Simulation summary

| compound | theory | remark | valence band maximum relative to the vacuum level [eV] | conduction band minimum relative to the vacuum level [eV] |
|---|---|---|---|---|
| Si(100)-(2×1), with one Cl on each dimer atom | HSE06+D3(BJ)//r2SCAN+rVV10 | a thin slab's edges, which may be those of its other face | -6.49 | -4.80 |